First-principles data

At the r2SCAN and r2SCAN+rVV10 level, La3CuGeSe7 in P63 (remark: signs depend on the cell's orientation) shows an ionic contribution to the Pockels coefficient r51 of 0.01 pm/V, an ionic contribution to the Pockels coefficient r13 of -0.12 pm/V, an ionic contribution to the Pockels coefficient r33 of 0.70 pm/V and an ionic contribution to the Pockels coefficient r41 of -0.16 pm/V.

According to r2SCAN, ScGeSbO6 in P42nm (remark: signs depend on the cell's orientation) has an ionic contribution to the Pockels coefficient r33 of 0.07 pm/V, an ionic contribution to the Pockels coefficient r13 of -0.04 pm/V and an ionic contribution to the Pockels coefficient r51 of 0.07 pm/V.

At the r2SCAN level, BeGeAsP in Cc (remark: signs depend on the cell's orientation) shows an ionic contribution to the Pockels coefficient r23 of 0.20 pm/V, an ionic contribution to the Pockels coefficient r13 of -0.23 pm/V, an ionic contribution to the Pockels coefficient r42 of 0.33 pm/V, an ionic contribution to the Pockels coefficient r51 of -0.35 pm/V, an ionic contribution to the Pockels coefficient r11 of 0.19 pm/V and an ionic contribution to the Pockels coefficient r62 of 0.09 pm/V.

According to r2SCAN, Sc3BO6 in Cmc21 (remark: signs depend on the cell's orientation) has an ionic contribution to the Pockels coefficient r23 of -1.77 pm/V, an ionic contribution to the Pockels coefficient r13 of -0.87 pm/V, an ionic contribution to the Pockels coefficient r42 of -0.53 pm/V, an ionic contribution to the Pockels coefficient r51 of -0.47 pm/V and an ionic contribution to the Pockels coefficient r33 of -0.07 pm/V.

According to r2SCAN, Ba2Si5N8 in Pmn21 (remark: signs depend on the cell's orientation) has an ionic contribution to the Pockels coefficient r23 of 0.40 pm/V, an ionic contribution to the Pockels coefficient r13 of 0.05 pm/V, an ionic contribution to the Pockels coefficient r33 of -0.51 pm/V, an ionic contribution to the Pockels coefficient r42 of 0.01 pm/V and an ionic contribution to the Pockels coefficient r51 of -0.23 pm/V.

At the r2SCAN level, La2CuAlS5 in Cmc21 (remark: signs depend on the cell's orientation) shows an ionic contribution to the Pockels coefficient r33 of 1.88 pm/V, an ionic contribution to the Pockels coefficient r23 of 1.64 pm/V, an ionic contribution to the Pockels coefficient r13 of -0.44 pm/V, an ionic contribution to the Pockels coefficient r42 of 0.71 pm/V and an ionic contribution to the Pockels coefficient r51 of 0.71 pm/V.

According to r2SCAN, ScGeNbO6 in P42nm (remark: signs depend on the cell's orientation) has an ionic contribution to the Pockels coefficient r33 of 5.13 pm/V, an ionic contribution to the Pockels coefficient r13 of 0.98 pm/V and an ionic contribution to the Pockels coefficient r51 of 0.64 pm/V.

At the r2SCAN level, YInWO6 in P42nm (remark: signs depend on the cell's orientation) shows an ionic contribution to the Pockels coefficient r33 of 4.71 pm/V, an ionic contribution to the Pockels coefficient r51 of 0.48 pm/V and an ionic contribution to the Pockels coefficient r13 of 0.35 pm/V.

At the r2SCAN level, La2Cu2O2SeS in P4mm (remark: signs depend on the cell's orientation) shows an ionic contribution to the Pockels coefficient r51 of 1.54 pm/V, an ionic contribution to the Pockels coefficient r33 of 0.65 pm/V and an ionic contribution to the Pockels coefficient r13 of -0.04 pm/V.

At the r2SCAN and r2SCAN+rVV10 level, InAl3Te4 in P63mc (remark: signs depend on the cell's orientation) shows an ionic contribution to the Pockels coefficient r33 of -0.56 pm/V, an ionic contribution to the Pockels coefficient r13 of -0.14 pm/V and an ionic contribution to the Pockels coefficient r51 of 0.03 pm/V.

According to r2SCAN, orthorhombic CaBi2Ta2O9 (remark: signs depend on the cell's orientation) has an ionic contribution to the Pockels coefficient r33 of 10.6 pm/V, an ionic contribution to the Pockels coefficient r23 of 10.8 pm/V, an ionic contribution to the Pockels coefficient r42 of 9.93 pm/V, an ionic contribution to the Pockels coefficient r51 of -2.70 pm/V and an ionic contribution to the Pockels coefficient r13 of 1.29 pm/V.

At the r2SCAN level, AgMgVO4 in I-4 (remark: signs depend on the cell's orientation) shows an ionic contribution to the Pockels coefficient r13 of 6.17 pm/V, an ionic contribution to the Pockels coefficient r41 of 0.37 pm/V, an ionic contribution to the Pockels coefficient r51 of 2.99 pm/V and an ionic contribution to the Pockels coefficient r63 of -0.85 pm/V.

At the r2SCAN level, CuMg2GaSe4 in I-42m (remark: signs depend on the cell's orientation) shows an ionic contribution to the Pockels coefficient r63 of 0.92 pm/V and an ionic contribution to the Pockels coefficient r41 of -0.19 pm/V.

According to r2SCAN, YP3O9 in Cc (remark: signs depend on the cell's orientation) has an ionic contribution to the Pockels coefficient r42 of -0.43 pm/V, an ionic contribution to the Pockels coefficient r23 of -0.36 pm/V, an ionic contribution to the Pockels coefficient r11 of -0.21 pm/V, an ionic contribution to the Pockels coefficient r33 of 0.22 pm/V, an ionic contribution to the Pockels coefficient r13 of 0.26 pm/V and an ionic contribution to the Pockels coefficient r21 of -0.24 pm/V.

At the r2SCAN level, AgCu2VSe4 in P-42m (remark: signs depend on the cell's orientation) shows an ionic contribution to the Pockels coefficient r63 of -0.38 pm/V and an ionic contribution to the Pockels coefficient r41 of -0.23 pm/V.

At the r2SCAN level, Sr3Ga3Ge2SbO14 in P321 (remark: signs depend on the cell's orientation) shows an ionic contribution to the Pockels coefficient r11 of 0.47 pm/V and an ionic contribution to the Pockels coefficient r41 of 0.42 pm/V.

At the r2SCAN level, AgBO2 in Cc (remark: signs depend on the cell's orientation) shows an ionic contribution to the Pockels coefficient r13 of 3.80 pm/V, an ionic contribution to the Pockels coefficient r33 of 2.24 pm/V, an ionic contribution to the Pockels coefficient r23 of -1.17 pm/V, an ionic contribution to the Pockels coefficient r42 of -0.63 pm/V, an ionic contribution to the Pockels coefficient r11 of 0.46 pm/V and an ionic contribution to the Pockels coefficient r53 of 0.67 pm/V.

At the r2SCAN and r2SCAN+rVV10 level, CuInSiSe4 in I-4 (remark: signs depend on the cell's orientation) shows an ionic contribution to the Pockels coefficient r51 of 0.14 pm/V, an ionic contribution to the Pockels coefficient r41 of -1.44 pm/V, an ionic contribution to the Pockels coefficient r13 of 0.29 pm/V and an ionic contribution to the Pockels coefficient r63 of -1.16 pm/V.

At the r2SCAN level, TaSb3O8 in Pc (remark: signs depend on the cell's orientation) shows an ionic contribution to the Pockels coefficient r23 of -3.66 pm/V, an ionic contribution to the Pockels coefficient r13 of 3.46 pm/V, an ionic contribution to the Pockels coefficient r53 of 3.08 pm/V, an ionic contribution to the Pockels coefficient r42 of -2.25 pm/V, an ionic contribution to the Pockels coefficient r51 of 1.63 pm/V and an ionic contribution to the Pockels coefficient r62 of 1.03 pm/V.

At the r2SCAN level, shimazakiite-4O (Ca2B2O5) (remark: signs depend on the cell's orientation) shows an ionic contribution to the Pockels coefficient r52 of -0.01 pm/V, an ionic contribution to the Pockels coefficient r63 of 0.02 pm/V and an ionic contribution to the Pockels coefficient r41 of 0.03 pm/V.

At the r2SCAN level, BaAl2O(BO3)2 in R32 (remark: signs depend on the cell's orientation) shows an ionic contribution to the Pockels coefficient r11 of 0.39 pm/V and an ionic contribution to the Pockels coefficient r41 of -0.53 pm/V.

At the r2SCAN and r2SCAN+rVV10 level, Ag2GeSe2S in Cmc21 (remark: signs depend on the cell's orientation) shows an ionic contribution to the Pockels coefficient r33 of -3.42 pm/V, an ionic contribution to the Pockels coefficient r51 of 2.39 pm/V, an ionic contribution to the Pockels coefficient r23 of 1.72 pm/V, an ionic contribution to the Pockels coefficient r13 of 1.61 pm/V and an ionic contribution to the Pockels coefficient r42 of 0.59 pm/V.

At the r2SCAN level, Ag3PS4 in P-43n (remark: signs depend on the cell's orientation) shows an ionic contribution to the Pockels coefficient r41 of -2.21 pm/V.

At the r2SCAN level, LaNb3O9 in C2 (remark: signs depend on the cell's orientation) shows an ionic contribution to the Pockels coefficient r61 of 56.3 pm/V, an ionic contribution to the Pockels coefficient r22 of 39.6 pm/V, an ionic contribution to the Pockels coefficient r43 of 25.2 pm/V, an ionic contribution to the Pockels coefficient r32 of 18.3 pm/V, an ionic contribution to the Pockels coefficient r12 of 10.7 pm/V and an ionic contribution to the Pockels coefficient r63 of -10.9 pm/V.

At the r2SCAN level, Zn5In2S8 in I-4m2 (remark: signs depend on the cell's orientation) shows an ionic contribution to the Pockels coefficient r13 of -1.34 pm/V and an ionic contribution to the Pockels coefficient r51 of -0.88 pm/V.

According to r2SCAN, Y2AgCuO4 in P-6m2 (remark: signs depend on the cell's orientation) has an ionic contribution to the Pockels coefficient r22 of -0.13 pm/V.

At the r2SCAN level, La3Si2O7Cl3 in P21 (remark: signs depend on the cell's orientation) shows an ionic contribution to the Pockels coefficient r41 of -0.92 pm/V, an ionic contribution to the Pockels coefficient r22 of -1.12 pm/V, an ionic contribution to the Pockels coefficient r32 of -0.91 pm/V, an ionic contribution to the Pockels coefficient r43 of -0.53 pm/V, an ionic contribution to the Pockels coefficient r63 of -0.40 pm/V and an ionic contribution to the Pockels coefficient r52 of -0.35 pm/V.

At the r2SCAN and r2SCAN+rVV10 level, SeS2 in C2 (remark: signs depend on the cell's orientation) shows an ionic contribution to the Pockels coefficient r22 of 2.54 pm/V, an ionic contribution to the Pockels coefficient r12 of 0.04 pm/V, an ionic contribution to the Pockels coefficient r61 of -0.46 pm/V, an ionic contribution to the Pockels coefficient r43 of 0.79 pm/V, an ionic contribution to the Pockels coefficient r63 of 0.78 pm/V and an ionic contribution to the Pockels coefficient r32 of 0.44 pm/V.

At the r2SCAN level, β-Na3PS4 (remark: signs depend on the cell's orientation) shows an ionic contribution to the Pockels coefficient r41 of -0.09 pm/V.

At the r2SCAN level, half-Heusler TiCoSb in F-43m (remark: signs depend on the cell's orientation) shows an ionic contribution to the Pockels coefficient r41 of -1.03 pm/V.

At the r2SCAN level, Ag2GaBS4 in I-4 (remark: signs depend on the cell's orientation) shows an ionic contribution to the Pockels coefficient r41 of -1.18 pm/V, an ionic contribution to the Pockels coefficient r63 of -0.79 pm/V, an ionic contribution to the Pockels coefficient r51 of -0.04 pm/V and an ionic contribution to the Pockels coefficient r13 of -0.04 pm/V.

According to r2SCAN, K2NdP5O15 in Cc (remark: signs depend on the cell's orientation) has an ionic contribution to the Pockels coefficient r33 of 0.69 pm/V, an ionic contribution to the Pockels coefficient r13 of -0.46 pm/V, an ionic contribution to the Pockels coefficient r62 of 0.51 pm/V, an ionic contribution to the Pockels coefficient r23 of 0.37 pm/V, an ionic contribution to the Pockels coefficient r11 of -0.26 pm/V and an ionic contribution to the Pockels coefficient r51 of -0.19 pm/V.